DFT results

Within r2SCAN with HSE06 band edges, Ga on Sn's site in SnS2 (Fd-3m) (in the growth that favours it most) is found to have an E$_f$(q = +1, E$_F$ = E$_{VBM}$) of 0.96 eV, an E$_f$(q = 0, E$_F$ = E$_{VBM}$) of 1.54 eV and an E$_f$(q = -1, E$_F$ = E$_{VBM}$) of 2.21 eV. Within r2SCAN with HSE06 band edges, Va$_{Cu}$ in Cu$_2$ZnIn$_2$S$_5$ (Cm) (site 2a at 0.2 0 0.2, in the growth that favours it most) is found to have an E$_{form}$ (E$_F$ at midgap) of 0.05 eV. Se$_{Sn}$ in Al$_4$SnSe$_7$ (Pc) (in the growth that favours it most) was studied in r2SCAN+rVV10 with HSE06 band edges, where its E$_f$(q = -4, E$_F$ = E$_{VBM}$) equals 9.77 eV. Within r2SCAN+rVV10 with HSE06 band edges, Va$_{Te}$ in Cu$_2$ZrTe$_3$ (C2/m) (site 4i at 0.42 0 0.64, in the growth that favours it most) (remark: further charges may be stable) is found to have an E$_{form}$ (E$_F$ at midgap) of 2.88 eV. Se on Ge's site in Ge2TeSe (Pm) (site 1b at 0.46 0.5 0.47, in the growth that favours it most) was studied in r2SCAN+rVV10 with HSE06 band edges (remark: further charges may be stable), where its E$_f$(q = 0, E$_F$ = E$_{VBM}$) equals 0.85 eV. Within r2SCAN with HSE06 band edges, Va$_{O}$ in Al$_3$O$_3$N (R-3m) (in the growth that favours it most) is found to have an E$_{form}$ (E$_F$ at midgap) of 1.67 eV. Within r2SCAN with HSE06 band edges, Zn$_{Ag}$ in AgZnPS$_4$ (Pna2$_1$) (in the growth that favours it most) (remark: further charges may be stable) is found to have an E$_{form}$ (E$_F$ at midgap) of 1.08 eV. Within r2SCAN+U, LuVO3 (Pnma) is found to have a shortest V–O distance of 1.97 Å and a shortest Lu–O distance of 2.18 Å. Within r²SCAN, molybdenum diffusing interstitially in silicon (diamond-cubic, neutral) (remark: At the highest saddle the closed shell isn't the lowest electronic state; If the spin changes on the way, to 2 unpaired electrons, the barrier in r2SCAN could be as low as 2.26 eV; If the spin changes on the way, to 2 unpaired electrons, the barrier in HSE06 could be as low as 2.20 eV; If the spin changes on the way, to 4 unpaired electrons, the barrier in r2SCAN in the smaller cell could be as low as 2.32 eV) is found to have a ΔE$_m$ for three-dimensional migration of 2.60 eV. Within r²SCAN, the (11-1) surface of Be2Si2As3P (C2) (ending in BeAs over SiAs, from the bulk band edges) is found to have an electron affinity (EA) of 4.16 eV. Va$_{Ge}$ in Be$_2$GeSiAs$_4$ (I-4) was studied in r2SCAN with HSE06 band edges, where its unpaired electron number in the q = +1 state equals 1 and its unpaired electron number in the q = 0 state equals 0.00. Within r²SCAN, neutral Va$_{Ca}$ in CaMoB$_3$ (P2$_1$/m) (Ca-rich) is found to have a formation energy without structural relaxation of 2.53 eV and a total moment difference (final − initial) of 0.0 Bohr magnetons. The (110) surface of Rb3BAs2 (C2/c) (ending in RbAs over Rb) was studied in r2SCAN+rVV10, where its As surface-atom displacement along the outward normal, referenced to the slab center equals -0.30 Å and its Rb surface-atom displacement along the outward normal, referenced to the slab center equals 0.09 Å. Within HSE06, Sc$_{i}$ in KScO$_2$ (R-3m) is found to have a (+3/+1) defect level above the top of the valence band of 3.90 eV and a (+3/+1) defect level below the bottom of the conduction band of 1.46 eV. Within r2SCAN+rVV10 with HSE06 band edges, Sm on In's site in Li2In2SiSe6 (Cc) (site 4a at 0.34 0.07 0.01, in the growth that favours it most) is found to have an E$_f$(q = +1, E$_F$ = E$_{VBM}$) of 0.41 eV and an E$_f$(q = 0, E$_F$ = E$_{VBM}$) of 0.66 eV. Within r2SCAN+U, the (10-2) surface of BaFe$_2$(SeO$_3$)$_4$ (P2/c) (top layer half a layer of Fe, then Se) is found to have a sphere-integrated magnetisation of the outermost iron atoms of 3.81 Bohr magnetons. The (100) surface of Mg2Si2AsP3 (C2) (ending in half a plane of AsP over MgSi, from the bulk band edges) was studied in r²SCAN, where its electron affinity (EA) equals 4.22 eV. In experiments on SiC (4H, P63mc), the defect level above the valence band is 0.75 eV (for Er, donor, DLTS). In experiments on SiC (6H, P63mc), the defect level above the valence band is 0.78 eV (for Er, donor, DLTS). Within DD-RSH-CAM, erbium incorporated on the carbon sublattice in 3C-SiC (remark: further charges may be stable; 4f levels left out) is found to have a (+3/+2) defect level above the top of the valence band of 1.21 eV, a (+3/+2) defect level below the bottom of the conduction band of 1.24 eV, a (+2/+1) defect level above the top of the valence band of 1.78 eV, a (+2/+1) defect level below the bottom of the conduction band of 0.67 eV, a (+1/0) defect level above the top of the valence band of 1.98 eV and a (+1/0) defect level below the bottom of the conduction band of 0.48 eV. Within r2SCAN+rVV10 with HSE06 band edges, Zn$_{In}$ in MgInAlTe$_4$ (I-4) (remark: further charges may be stable) is found to have a (0/−1) defect level above the top of the valence band of 0.57 eV and a (0/−1) defect level below the bottom of the conduction band of 1.61 eV. Within HSE06, the (011) surface of LaNiO2(O2) (P-1) (ending in O over LaNi, from the bulk band edges) is found to have a VBM depth below vacuum of 6.14 eV. Interstitial H in BiRhSe (P213) was studied in HSE06, where its (+1/0) defect level above the top of the valence band equals 0.68 eV and its (+1/0) defect level below the bottom of the conduction band equals 0.02 eV. Within r2SCAN with HSE06 band edges, O$_{i}$ in monoclinic barium orthotitanate (remark: further charges may be stable) is found to have a 0–0 transition energy for electron capture starting from charge state 0 of 3.17 eV and a lattice reorganization energy λ (e⁻ capture, initial q = 0) of 3.31 eV. Within PBE0, the (H$_{i}$ + Hf$_{Al}$) complex in theta-aluminum oxide (C2/m) is found to have a (+2/0) defect level above the top of the valence band of 3.82 eV, a (0/−1) defect level above the top of the valence band of 6.55 eV and a (−1/−2) defect level above the top of the valence band of 6.90 eV. C$_{N}$ in Mg$_4$P$_6$N$_{12}$S (I-43m) was studied in r2SCAN with HSE06 band edges, where its unpaired electron number in the q = +1 state equals 2, its unpaired electron number in the q = 0 state equals 1 and its unpaired electron number in the q = -1 state equals 0.00.